Computed values

Calculations on monoclinic Ga₆PSb₄As (C2, no. 5) with LDA (remark: doubtful: it includes the strain energy of another functional's geometry) yield an energy of formation of -0.20 eV per atom.

With PBEsol, we obtain for the (110) surface of Mn2NiAl3 (P4/mmm) (7.8 Å film) a work function of 4.68 eV.

Calculations on rhombohedral CrGa₂ScO₆ (R3, no. 146) with PBEsol+DMFT yield a largest lasting moment of a d shell in the paramagnet of 2.939 μB and a largest instantaneous moment of a d shell of 3.069 μB.

Calculations on a neutral selenium-on-tellurium antisite in trigonal PtZrSe₂Te₂ (P-3m1, no. 164) (24 atoms/cell) with r2SCAN-L yield a density of states within about 0.4 eV of the Fermi level of 0.298 states/eV per atom.

Calculations on a neutral vacancy on the silicon sublattice in monoclinic In₂GeSiO₇ (Cm, no. 8) (44 atoms/cell) with PBEsol (remark: doubtful: the cell isn't fully relaxed) yield a net spin moment of the cell of 2 μB and a largest spin moment on one atom of 0.697 μB.

With PET-OMat-S (machine-learned potential), we obtain for tetragonal La₅As₄Bi (I4/mmm, no. 139) a shear modulus (Hill average) of 32.64 GPa, a Young's modulus (Hill average) of 82.89 GPa, an elastic constant C11 of 100.4 GPa, an elastic constant C12 of 56.63 GPa, an elastic constant C13 of 21.87 GPa and an elastic constant C33 of 138.4 GPa.

With r2SCAN, we obtain for the (100) surface of MgCd2Hg2Se5 (I-4m2) (8.6 Å film) an ionization potential of 5.78 eV.

With r2SCAN, we obtain for the (0001) hexagonal InZn₃Ag₃ surface (P6₃/m, no. 176) (9.3 Å thick film) (remark: doubtful) a density of states within about 0.2 eV of the Fermi level of 0.365 states/eV per atom.

With HSE06, we obtain for orthorhombic Ni₁₂Co₅Fe (Cmmm, no. 65) a net moment of 1.20 μB per atom.

Calculations on Ga substituting for Si in Ba3Fe3Si2NbO14 (P321) (1 in 4) with r2SCAN (remark: not the ground state) yield a lattice constant a of 8.576 Å, a lattice constant c of 5.255 Å, a mean distance from the doped site to its 4 nearest neighbours of 1.840 Å and a change in volume per atom of 0.252 %.

Calculations on the (100) orthorhombic HfSr₂S₄ surface (Pbam, no. 55) (7.3 Å thick film) with HSE06 yield an ionization potential of 5.33 eV.

Calculations on the neutral scandium self-interstitial in rhombohedral Sc₂LuYO₆ (R3, no. 146) (40 atoms/cell) with PBEsol yield a calculated widest gap near the Fermi level of 3.589 eV and a calculated gap between filled and empty levels of 0.000 eV.